DFT results

Task: estimate the HSE06 result for Sr$_{3}$Fe$_{2}$TeO$_{9}$ in P-3c1.
Answer: calculated band gap 4.06 eV

Task: estimate the HSE06 result for C$_{7}$H$_{4}$Cu$_{2}$N$_{6}$ in P2$_{1}$2$_{1}$2$_{1}$.
Answer: calculated least direct gap 3.02 eV and calculated band gap with spin-orbit coupling 3.00 eV

Task: estimate the r2SCAN result for CaAl$_{2}$P$_{2}$ in P6$_{3}$/mmc.
Answer: hole mass (in the ab plane) 0.67 m_e and hole mass (along c) 0.12 m_e

Q: What does r2SCAN give for BaCa$_{2}$Ag$_{9}$ in R-3m?
A: The reflectance (450 nm) is 68 %, the reflectance (550 nm) is 78 %, the reflectance (633 nm) is 81 % and the reflectance (650 nm) is 82 %.

Q: What does r2SCAN give for MoNi$_{2}$Rh in Pnma?
A: The interband ε2 (3 eV) is 28 and the interband ε2 (5 eV) is 8.6.

Task: estimate the r2SCAN result for ScHf$_{2}$ZrN$_{4}$ in P2/m (remark: metallic, and in good metals electrons carry most of the heat).
Answer: bulk over shear modulus 1.46, longitudinal sound speed 7.10 km/s, transverse sound speed 4.25 km/s, mean sound speed 4.70 km/s, Debye temperature 618 K and minimum lattice thermal conductivity 1.7 W/(m K)

Task: estimate the r2SCAN result for CaCu5-type YFe$_{5}$ in P6/mmm.
Answer: elastic constant (C11) 177 GPa, elastic constant (C12) 72.6 GPa, elastic constant (C13) 89.5 GPa, elastic constant (C33) 229 GPa and elastic constant (C44) 71.2 GPa

Q: What does r²SCAN+U give for Na$_{3}$In$_{3}$CrO$_{8}$ in R-3m?
A: The energy of formation is -1.93 eV per atom.

Task: estimate the r²SCAN shifted to the HSE06 gap result for K5ReO6 in C2/m.
Answer: refractive index at 589 nm (along b) 1.98, refractive index at 589 nm (at 5° from a) 1.98 and refractive index at 589 nm (nearly perpendicular to the ab plane) 2.00

Task: estimate the r²SCAN+rVV10 result for Sr$_{3}$Sn$_{2}$As$_{4}$ in P2$_{1}$/c.
Answer: distance to the next valence band 0.11 eV

Task: estimate the r²SCAN+rVV10 result for C4H6O3 in P21/c.
Answer: mean Bader basin volume (C) 6.6 Å³, mean Bader basin volume (H) 5.7 Å³ and mean Bader basin volume (O) 14.4 Å³

Q: What does r2SCAN give for ScTiMo$_{2}$C$_{3}$ in Cm?
A: The colour CIELAB (L*) is 76, the colour CIELAB (a*) is -2, the colour CIELAB (b*) is 4 and the colour CIELAB (C*) is 5.

Q: What does r2SCAN give for YCo2Al3 in Cmcm?
A: The mean Bader basin volume (Y) is 16.2 Å³, the mean Bader basin volume (Co) is 23.6 Å³ and the mean Bader basin volume (Al) is 10.4 Å³.

Task: estimate the r2SCAN result for Li3Mg2RuO6 in C2/m.
Answer: electrons per atom (filled shells, Ru 4d) 5.6, band centre from the valence band top (filled shells, Ru 4d) -4.21 eV, electrons per atom (filled shells, O 2p) 5.2 and band centre from the valence band top (filled shells, O 2p) -2.67 eV

Task: estimate the r2SCAN result for SrMg3In2 in C2/m.
Answer: elastic constant (C46) 0.3 GPa

Task: estimate the r²SCAN shifted to the HSE06 gap+SOC result for Cs2PoBr2Cl4 in I4/mmm.
Answer: refractive index at 589 nm (across c) 2.12 and refractive index at 589 nm (along c) 2.38

Q: What does r²SCAN+rVV10 give for CsScUS5 in Cmcm?
A: The sizes of spin moments (with spin-orbit coupling, U) is 1.74 μB.

Q: What does r2SCAN give for CaYRhPt in P4mm?
A: The calculated band gap with spin-orbit coupling is 0.00 eV.

Q: What does HSE06 give for C$_{2}$H$_{2}$Cl$_{2}$Cu$_{2}$N$_{3}$ in Pnna?
A: The calculated least direct gap is 1.71 eV.

As measured, MoO3 (Pnma) has an optical gap of 3.05 eV.
Task: estimate the HSE06 result for MoO$_{3}$ (molybdenum trioxide) in Pna2$_{1}$.
Answer: calculated band gap 3.08 eV

Q: What does r²SCAN+rVV10 give for C7H6Cl2OS in P212121?
A: The hole mass (along a) is 2.0 m_e and the hole mass (along b) is 5.3 m_e.

Q: What does r2SCAN give for Hf$_{5}$TiIn$_{4}$ in P4/mmm?
A: The shear modulus is 53.9 GPa, the Young's modulus is 139 GPa, the Poisson ratio is 0.28, the density is 11 g/cm³, the hydrostatic bulk modulus is 107 GPa and the universal anisotropy index is 1.3.

Q: What does r2SCAN give for Ca$_{6}$MgIn in I4/mmm (remark: metallic, and in good metals electrons carry most of the heat)?
A: The bulk over shear modulus is 1.63, the longitudinal sound speed is 4.37 km/s, the transverse sound speed is 2.54 km/s, the mean sound speed is 2.82 km/s, the Debye temperature is 254 K and the minimum lattice thermal conductivity is 0.48 W/(m K).

Q: What does r2SCAN give for ErCoGe in Pnma?
A: The mean Bader basin volume (Er) is 15.4 Å³, the mean Bader basin volume (Co) is 15.5 Å³ and the mean Bader basin volume (Ge) is 20.7 Å³.

Task: estimate the r²SCAN+U result for NaAgFeCl$_{4}$ in I2$_{1}$2$_{1}$2$_{1}$.
Answer: distance to the next valence band of its spin 0.00 eV

Q: What does r2SCAN give for Fe$_{2}$NiRh in Cmmm?
A: The plasma frequency is 5.92 eV, the rms Fermi velocity is 4.70 ×10⁵ m/s, the resistivity times mean free path is 8.60 ×10⁻¹⁶ Ω m², the lowest plasma frequency is 5.81 eV, the highest plasma frequency is 6.11 eV and the resistivity times mean free path along best axis is 8.39 ×10⁻¹⁶ Ω m².

Task: estimate the r2SCAN result for YTiRu$_{2}$ in P4/mmm (remark: metallic, and in good metals electrons carry most of the heat).
Answer: electronic thermal conductivity by Wiedemann Franz at 300 K 130 W/(m K), bulk over shear modulus 2.42, longitudinal sound speed 5.49 km/s, transverse sound speed 2.83 km/s, mean sound speed 3.17 km/s, Debye temperature 368 K and minimum lattice thermal conductivity 0.94 W/(m K)

Task: estimate the r2SCAN result for Mg$_{5}$Pt$_{3}$ in C2/m.
Answer: states at Fermi level with spin-orbit coupling 0.31 per eV per atom and cohesive energy with spin-orbit coupling 3.71 eV/atom

Task: estimate the r2SCAN result for YRuSb$_{2}$ in P4/nmm.
Answer: volume 23.0 Å³ per atom

Q: What does r²SCAN+rVV10 give for Ac$_{4}$N$_{2}$S$_{3}$ in Pnnm?
A: The energy of formation is -2.15 eV per atom.

Q: What does r2SCAN give for Ca$_{4}$IrCu in C2/c?
A: The volume is 27.9 Å³ per atom.

Q: What does r2SCAN give for TiPt9Al2 in P4/mmm?
A: The energy of formation is -0.81 eV per atom.